Simulation summary

Task: estimate the LDA result for Sn2SSe3 in P-1 (remark: doubtful).
Answer: conduction-band effective mass 0.33 m₀

Q: What does r2SCAN give for Na2BaSrP2 in P-4m2?
A: The conduction-band effective mass is 0.25 m₀.

Task: estimate the TASK result for HfZr2O6 in P-31m (remark: doubtful).
Answer: conduction-band effective mass 1.24 m₀

Q: What does vdW-DF-cx give for Ba2ZrPbO6 in I4/m?
A: The conduction-band effective mass is 0.35 m₀.

Task: estimate the WC result for LiHfPtIn in F-43m.
Answer: conduction-band effective mass 1.27 m₀

Task: estimate the r2SCAN result for CdMg4S4Se in R3m.
Answer: conduction-band effective mass 0.25 m₀

Task: estimate the PBEsol result for Fr2Cs3RbH6 in Cm (remark: doubtful).
Answer: conduction-band effective mass 0.42 m₀

Q: What does PBEsol give for Mg2PdO4 in Cmmm (remark: doubtful)?
A: The conduction-band effective mass is 0.74 m₀.

Task: estimate the PBEsol result for InB4N5 in Imm2.
Answer: conduction-band effective mass 0.49 m₀

Q: What does r2SCAN+rVV10 give for MgCd7SSe7 in P3m1?
A: The conduction-band effective mass is 0.12 m₀.

Task: estimate the HISS result for AgAuCuVTe4 in P222 (remark: doubtful: the k-points may have missed a band edge, or a crossing of bands).
Answer: conduction-band effective mass 1.20 m₀

Q: What does r2SCAN give for CsNO2 in Amm2 (remark: doubtful)?
A: The conduction-band effective mass is 2.62 m₀.

Q: What does TASK give for Na4GaBr5 in I4/m?
A: The conduction-band effective mass is 0.43 m₀.

Task: estimate the rev-vdW-DF2 result for Li3BiSe3S in Cm (remark: doubtful).
Answer: conduction-band effective mass 0.52 m₀

Task: estimate the r2SCAN+rVV10 result for SrPb2SnTe4 in P4/mmm.
Answer: conduction-band effective mass 0.15 m₀

Q: What does MGGAC give for NaScCdCl6 in P3?
A: The conduction-band effective mass is 2.26 m₀.

Task: estimate the HSE06 result for ScInAlN3 in P3m1.
Answer: conduction-band effective mass 0.53 m₀

Q: What does r2SCAN give for Al4NAs2Sb in I-4?
A: The conduction-band effective mass is 0.16 m₀.

Q: What does mBJ give for KCuCl2 in I-42d?
A: The conduction-band effective mass is 0.51 m₀.

Q: What does vdW-DF3-opt2 give for RbKZn2As2 in P-3m1 (remark: doubtful: the gap is so narrow that the bands may be inverted)?
A: The conduction-band effective mass is 0.03 m₀.

Task: estimate the r2SCAN result for Rb2CsIrO6 in Fm-3m.
Answer: conduction-band effective mass 1.30 m₀

Task: estimate the HLE17 result for Ge2SeTe in R3m.
Answer: conduction-band effective mass 0.28 m₀

Task: estimate the r2SCAN result for Bi2OTe2 in Cmc2_1.
Answer: conduction-band effective mass 0.22 m₀

Q: What does PBEsol give for CsBaCO3F in P-6m2?
A: The conduction-band effective mass is 0.52 m₀.